DFT results

When intermetallic Ca4NiCo3 (Pmm2) is calculated with PBEsol, the near-Fermi-level density of states (DOS, window half-width ≈ 0.2 eV) is 0.933 states/eV per atom, the spin polarization near the Fermi level is -45.24 % and the maximum local spin moment is 0.937 μ_B.
When calcium selenide (Ca4Se3) (R-3m) (biaxial ε_∥ = +1.5%, (11-20) plane) is calculated with PBEsol, the near-Fermi-level density of states (DOS, window half-width ≈ 0.2 eV) is 0.225 states/eV per atom, the strain energy is 3.105 meV/atom and the average in-plane stress (tensile positive) is 1.201 GPa.
We ran r²SCAN on manganese cobalt tin silicide (Mn4Co2SnSi) (P-4m2) (constrained to the Mn4Co2SiGe lattice) (remark: doubtful) and found that its near-Fermi-level density of states (DOS, window half-width ≈ 0.2 eV) is 0.426 states/eV per atom, its spin polarization near the Fermi level is 99.95 % and its maximum local spin moment is 3.185 μ_B.
We ran r²SCAN on indium bismuth antimonide (In2Bi3Sb) (P-6m2) (remark: doubtful: the k-mesh, or the interpolation on it, may be too coarse) and found that its near-Fermi-level density of states (DOS, window half-width ≈ 0.2 eV) is 0.538 states/eV per atom.